Calculated properties

1. VTeSe4 (C2/m, no. 12), 2D sheet, 3-layer: rVV10 computed Eg 0.00 eV
2. Nb4Mo3Cr (P4/mmm), (110) surface, 11.2 Å film: HSE12 computed Eg 0.00 eV
3. BaNi2Si (P6_3/mmc, no. 194), (11-20) surface plane, slab thickness = 10.0 Å: HSE12 computed Eg 0.00 eV
4. Ge2Si3 (C2/c), (110) surface, 4.7 Å film, hydrogen-capped: HSE computed Eg 3.32 eV
5. TaMo6 (I4/mmm), (100) surface, 6.3 Å film: HSE computed Eg 0.00 eV
6. Zr3TiSe12 (Cm, no. 8): r2SCAN+D3(BJ) computed Eg 0.51 eV
7. Ba2AlInSn2H2 (Pm): vdW-DF-C09 computed Eg 0.51 eV
8. La3Cu2Zn7 (C2/m, no. 12), (1 0 0) surface plane, slab thickness = 8.8 Å: HSE computed Eg 0.00 eV